Calculated properties

An O atom (in HO2; bonded to H and O, and to In of the surface) of reacted H2O2 (split into HO2 (on In) and H (on O)) on (111)-oriented bixbyite In2O3 with a bare surface (coverage 0.56 per nm²) was studied in PBEsol ΔSCF on r2SCAN+rVV10 geometries (remark: not checked against measurements; other products may be lower; less sure, as electrons probably drifted into a level that the hole pulls down), where its core-level O 1s binding-energy shift (relative to O bonded to H and O in gaseous H2O2) equals -1.78 eV.
Within RPBE at r2SCAN's lattice, a Si-on-Al substitution neighboring a Be-on-Al substitution in w-AlN (charge +1, Cs symmetry) is found to have a mean distance from Be to 2 N neighbours (for the defect's Be) of 1.706 Å and a mean distance from Si to 4 N neighbours (for the defect's Si) of 1.782 Å.
Gd-substituted Pbca Hf0.25Zr0.75O2 (antipolar orthorhombic), Gd/(all cations) = 6.25%, compensating O vacancy site fraction = 1.56% (stress-free, one quasi-random Zr23Hf7Gd2O63 cell) was studied in HSE06 on r2SCAN+rVV10 geometries (remark: not checked against measurements; 4f levels left out), where its highest filled level relative to the polar Pca21 phase's (aligned at the anions) equals -0.10 eV and its lowest empty level relative to the polar Pca21 phase's (aligned at the anions) equals 0.05 eV.
Within rev-vdW-DF2, the reaction Mo(CH2CHCH2)Cp(CO)2* → MoCp(CO)2* + CH2CHCH2* on Mo(321) precovered with 1.8 (Cp) per nm² (1.67 nm² cell) (remark: this method missed its lab check on clean surfaces' barriers; the barrier may be far too high, as the path may not begin at the reactant's lowest pose; the clean surface was searched harder than the layer; DFT didn't follow the whole path; the clean surface's value is doubtful) is found to have an energy of the transition state less that on the clean surface, both relative to the gas of 0.74 eV.
Within r²SCAN, N on O's site next to Si on Al's site in α-Al2O3 (R-3c) (charge -2, atom: N with 1 Si at 1.69 Å and 3 Al at 1.88 to 1.96 Å, part of the defect) is found to have a Bader charge of N (ground state) of -2.32 e.
gaseous FeH(CO) (name: carbonylhydridoiron) was studied in binary-encounter-Bethe (BEB) theory on Hartree-Fock orbitals with an ωB97M-V threshold (remark: not checked against measurements), where its electron-impact ionization rate coefficient (Maxwellian electrons, kT = 2 eV) equals 2.3e-16 m³/s and its electron-impact ionization rate coefficient (Maxwellian electrons, kT = 3 eV) equals 1.6e-15 m³/s.
BN (P63mc) (wurtzite structure, in tension along [2-1-10], other stresses relaxed) was studied in RPBE (remark: not checked against measurements; in r2SCAN an instability sets in before the peak), where its engineering tensile strain at the peak stress equals 22.5 %.
The reaction N2H4 → NHNH2* + H* (dissociative adsorption) on bare amorphous InGaZnO4 (1.16 nm² cell) was studied in r2SCAN+rVV10 (remark: one patch of a glass that a learned potential made; charges from the smooth valence density), where its Bader charge of the reacting In atom at the transition state equals 1.84 e, its Bader charge of the reacting O atom at the transition state equals -1.24 e, its Bader charge of the reacting N atom at the transition state equals -0.89 e and its Bader charge of the reacting H atom at the transition state equals 0.59 e.
Within LAK on r2SCAN geometries, MgZnO2 (Pmc21) with Si on 3.12% of the Zn sites (6.6×10²⁰ cm⁻³) (ordered alloy, periodic array of neutral dopants, at the undoped r2SCAN lattice, no spin-orbit coupling) (remark: the same calculation in HSE06 missed its lab check) is found to have a calculated change in the band gap on doping (between the host-like band edges) of -0.092 eV.
Within B2GP-PLYP-D3(BJ)//ωB97X-D3(BJ), the gas-phase dissociative electron attachment e⁻ + S(NEtMe)2 → S(NEtMe) + NEtMe⁻ (remark: not checked against measurements) is found to have a thermochemical threshold energy at 0 K of 1.38 eV.
An Y-on-Si substitution in zinc-blende Si0.5Ge0.5 (an ordered alloy, charge 0, spin 1/2, about Cs symmetry) was studied in DD-PBE0 on HSE06 geometries (remark: sensitive to the k-mesh), where its net spin on all the Ge atoms equals 0.62 electrons, its net spin on all the Si atoms equals 0.31 electrons and its net spin on all the Y atoms equals 0.08 electrons.
Ir(Me-amd)(CO)2 adsorbed on Ir(111) precovered with 5.6 NH per nm² (1.61 nm² cell, Me-amd: N,N'-dimethylacetamidinate) was studied in rev-vdW-DF2 (remark: the layer has a lower arrangement that the search missed; the search may have missed a lower arrangement of the layer), where its shortest bond from adsorbate Ir to surface Ir equals 2.81 Å, its shortest bond from adsorbate N to surface Ir equals 2.12 Å, its shortest bond from adsorbate C to surface Ir equals 2.14 Å, its Ir-N bond length within the adsorbate equals 2.09 Å, its longest C-N bond length within the adsorbate equals 1.51 Å and its C-C bond length within the adsorbate equals 1.52 Å.
An ordered monolayer of the alcohol C12H26O (R-OH → RO* + ½ H2, R = dodecyl) on bare TiN(100) was studied in optB88-vdW on rev-vdW-DF2 geometries (remark: not checked against measurements; a small difference, which magnifies errors), where its reaction energy per added molecule (on going from 3.20 to 3.74 per nm², negative if favourable) equals -2.8 eV and its reaction energy per added molecule (on going from 3.74 to 4.48 per nm², negative if favourable) equals -2.8 eV.
the complex of Nb(N(CH3)2)4(HCOO) with HN(CH3)2 formed in the gas-phase protolysis of Nb(N(CH3)2)5 by HCOOH (singlet) was studied in ωB97X-D3(BJ), where its Nb-N distance (bond that the reaction breaks) equals 2.47 Å, its Nb-N Mayer bond order (bond that the reaction breaks) equals 0.32, its H-O distance (bond that the reaction breaks) equals 1.89 Å, its H-O Mayer bond order (bond that the reaction breaks) equals 0.11, its Nb-O distance (bond that the reaction forms) equals 2.12 Å and its Nb-O Mayer bond order (bond that the reaction forms) equals 0.52.
the reaction AlI3* → AlI2* + I* on Al/Sc-terminated Al3Sc(111) precovered with 2.5 Me-amd per nm² (2.03 nm² cell, Me-amd: N,N'-dimethylacetamidinate) was studied in harmonic transition-state theory on rev-vdW-DF2 (remark: this method missed its lab check on clean surfaces' barriers; may be too fast, as any rise to the separated fragments isn't counted), where its log10 of the reaction probability per collision from the gas (300 °C, if the layer doesn't block it) equals 0.0.
aqueous-phase rupture of the Hf–N linkage in HfF3-NH2, a molecular model of surface-oxidised hafnium nitride, by water alone (3 further explicit waters, in pure water, hydrolysis) was studied in r2SCAN-D4/SMD//B3LYP-D4 (remark: this method missed its lab check; the metal has fewer neighbors than in many solids, so may react far more easily than its film; the metal may hold too few waters; ωB97M-V's barriers on metals are below measured ones), where its Gibbs energy barrier at 25 °C (largest rise from the reactants or any minimum reached first) equals 44.0 kJ/mol and its log10 of the Eyring rate per bond in s⁻¹ (25 °C, in pure water) equals 5.1.
SiO2 (P41212, #92) (α-cristobalite structure, in shear on (011) along [100], other stresses relaxed) was studied in RPBE, where its true shear stress (at 21% shear strain) equals 6.99 GPa, its true shear stress (at 24.5% shear strain) equals 8.08 GPa, its true shear stress (at 28% shear strain) equals 9.17 GPa, its true shear stress (at 31.5% shear strain) equals 10.3 GPa, its true shear stress (at 35% shear strain) equals 11.5 GPa and its true shear stress (at 38.5% shear strain) equals 12.7 GPa.
C49-TiSi2(021), Si-terminated, with one Si at 0.3 Å depth replaced by Sn (axes a < c < b) was studied in rev-vdW-DF2 (remark: this method missed its lab check on pure metals; the real surface would probably be partly covered by its own adatoms), where its substitution energy (Sn taken from solid α-Sn, Si returned to solid Si) equals -0.48 eV and its segregation energy (from the like site 5.1 Å deep, negative if this site is favored) equals -1.74 eV.
GaN(10-10) with NH2 singly capping each uppermost Ga and H singly capping each uppermost N, 6.1 NH2 per nm² of which are substituted by F (0.99 nm² cell) was studied in rev-vdW-DF2//r2SCAN+rVV10, where its shift of the vacuum level from the unmodified surface (against the potential deep in the slab) equals 2.57 eV.
Within LAK on r2SCAN geometries, an In atom (bonded to 5 O at 2.05 to 2.26 Å) in a-In–Ga–Zn–O with cation ratio In:Ga:Zn = 1:1:4 (defect-free, quenched sample 5) (remark: such values missed their lab check, which had only other elements; a learned potential made the glass; the sign means little, as η is near 1) is found to have a quadrupole coupling C_Q of ¹¹⁵In of -136 MHz.
(Sr, Sn)-codoped w-GaN with Sr on 8.33% and Sn on 8.33% of cation sites (stress-free, one quasi-random Ga40Sr4Sn4N48 cell, single domain) was studied in r2SCAN+rVV10, where its clamped-ion piezoelectric constant e33 equals -0.80 C/m², its internal-strain part of the piezoelectric constant e33 equals 1.58 C/m² and its clamped-ion elastic constant C33 equals 400 GPa.
Within r2SCAN on HSE06 geometries, a vacancy on the O sublattice neighboring a N-on-O substitution in B1 MgO (charge 0, spin 1/2, about C2v symmetry, nucleus: N with 6 Mg at 2.04 to 2.09 Å, part of the defect, 4.74 Å from the atom with the most spin) (remark: in a test radical the isotropic part was over 25% off the all-electron value) is found to have an isotropic ¹⁴N hyperfine coupling a of 9.52 MHz and an axial ¹⁴N hyperfine coupling b (A∥ = a + 2b) of 3.22 MHz.
Within HSE, monoclinic HfO2:(N,H) (P21/c, N on 3.12% and H on 3.12% of anion sites) (stress-free, Hf32O60N2H2 cell) (remark: not checked against measurements) is found to have a shortest edge of the pseudocubic cell of 5.134 Å, a middle edge of the pseudocubic cell of 5.169 Å and a longest edge of the pseudocubic cell of 5.303 Å.
Within binary-encounter-Bethe (BEB) theory on G0W0 levels//ωB97X-D3(BJ), gaseous MoF3Cl (name: chlorotrifluoromolybdenum) (remark: not checked against measurements) is found to have a total electron-impact ionization cross section at 10 eV of 0.0123 Å², a total electron-impact ionization cross section at 12 eV of 0.182 Å², a total electron-impact ionization cross section at 15 eV of 0.826 Å², a total electron-impact ionization cross section at 20 eV of 2.92 Å², a total electron-impact ionization cross section at 30 eV of 6.38 Å² and a total electron-impact ionization cross section at 50 eV of 9.64 Å².